Simulation summary

When the elementary step MoO2(C2H5)F* + H* → MoO2F* + C2H6* on Mo(110) is calculated with rev-vdW-DF2 (remark: the saddle is only one stage's, and another may be higher; DFT didn't follow the whole path), the length of the breaking Mo-C bond in the transition state is 2.25 Å, the C–H distance in the transition state, forming bond is 1.53 Å, the ν‡ (magnitude of the imaginary frequency, fixed slab) is 797 cm-1, the transition-state net Bader charge of the adsorbate is -1.91 e and the zero-point energy correction to the forward activation energy is 0.04 eV.